GGA-PBEsol predicts that monoclinic Be2Si2P3Bi (C2, no. 5) has a calculated smallest valence-to-conduction band gap at the same k-point of 0.524 eV.

PET-OMAD-S (machine-learned potential) predicts that tetragonal ordered CaCd0.5Zn0.5Te2 (I-4, no. 82) has a Hill-averaged shear modulus G_H of 5.60 GPa, an aggregate Young's modulus Y (VRH) of 15.91 GPa, an elastic constant C11 of 44.32 GPa, an elastic constant C12 of 31.29 GPa, an elastic constant C13 of 30.18 GPa and an elastic constant C33 of 31.94 GPa.

r2SCAN+SOC predicts that tetragonal TaAu5 (P4/mmm, no. 123) has a N(E) within ~0.2 eV of E_F of 0.430 states/eV per atom.

GGA-PBEsol predicts that monoclinic La3NOSeS (Cm, no. 8) has an enthalpy of formation of -2.36 eV atom⁻¹.

mBJ predicts that monoclinic Ag4PbSiS6 (Cm, no. 8) has a direction-averaged hole mass m_h (harmonic mean) of 1.373 m₀.

r²SCAN predicts that monoclinic CsKCd2SPo2 (Cm, no. 8) has a CBM effective mass of 0.17 m₀.

PET-MAD-S 1.6 (machine-learned potential) gives tetragonal LaRu2SiAs (I4mm, no. 107) (+1% biaxial strain parallel to (001), zero out-of-plane strain) a lowest zone-center optical phonon frequency (negative if imaginary) of 92.15 cm-1.

HSE12 predicts that tetragonal ordered Mg0.25Cd0.25Zn0.5 (I4/mmm, no. 139) (in the unit cell of MgAuZn2) has a calculated energy gap of 0.00 eV.

r²SCAN predicts that monoclinic Sr3Ca3CoCu2Al3 (Cm, no. 8) (1 GPa) (remark: without LO-TO splitting) has a maximum zone-center phonon frequency (no LO-TO splitting) of 308 cm-1.

r²SCAN gives chalcopyrite ZnSnSb2 (under uniaxial strain of -3% in the [110] direction, other dimensions fixed) (remark: without LO-TO splitting) a maximum zone-center phonon frequency (no LO-TO splitting) of 212 cm-1.

PET-OMAD-S (machine-learned potential) gives trigonal Sc5InN6 (P-3m1, no. 164) an elastic constant C44 of 115.7 GPa, a ν (Hill average) of 0.222, a v_L (polycrystal) of 8.527 km s⁻¹, a transverse elastic wave velocity in the polycrystal of 5.096 km s⁻¹ and a Θ_D (elastic) of 746.5 K.

r2SCAN+D3(BJ) predicts that tetragonal WRu4Al3 (I4/mmm, no. 139) (-1.5% uniaxial deformation along [100]) has a N(E) within ~0.2 eV of E_F of 0.286 states/eV per atom and a uniaxial stress σ (positive in tension) of -5.583 GPa.

MACE-MPA-0 (machine-learned potential) gives tetragonal Au2ZnGeTe4 (I-42m, no. 121) an enthalpy of formation of -0.16 eV atom⁻¹.

optB88-vdW gives HfNbSn (Fmm2) a volume per atom of 20.9 A^3/atom.

MACE-MPA-0 (machine-learned potential) gives orthorhombic CaO2 (Immm, no. 71) (remark: without LO-TO splitting) a maximum zone-center phonon frequency (no LO-TO splitting) of 807 cm-1.

r²SCAN predicts that orthorhombic YInS3 (Pnma, no. 62) has a CBM effective mass of 0.76 m₀.